RuTi (#221), C$_\text{i}$ diffusion, at the highest-energy saddle point for 3D diffusion, C coordinated by 2 Ti and 2 Ru | r²SCAN | lower local-mode energy ħω_⊥ of carbon transverse to the path (frozen host) 75 meV | higher vibrational energy ħω of C perpendicular to the migration path (host atoms fixed) 93 meV
TiAlN$_2$ (#141), carbon trapped by the nitrogen vacancy, 3 Al and 3 Ti around the carbon atom | r²SCAN | C LVM energy (lowest of 3 modes, fixed host) 81 meV | second-lowest of the three local vibrational mode energies of C (host atoms fixed) 86 meV | highest vibrational mode energy ħω of C (host atoms fixed) 89 meV
TaSi$_2$ (#180), C$_\text{i}$ diffusion, highest-lying saddle-point configuration for carbon migration in the [001] direction, with 1 Si and 1 Ta beside the migrating atom | r²SCAN | lower local-mode energy ħω_⊥ of carbon transverse to the path (frozen host) 41 meV | higher vibrational energy ħω of C perpendicular to the migration path (host atoms fixed) 132 meV
HfB2 (P6/mmm), C trapped at a vacancy of Hf, C next to 3 B, host B displaced off the lattice sites | r²SCAN | C LVM energy (lowest of 3 modes, fixed host) 58 meV | second-lowest of the three local vibrational mode energies of C (host atoms fixed) 72 meV | highest vibrational mode energy ħω of C (host atoms fixed) 79 meV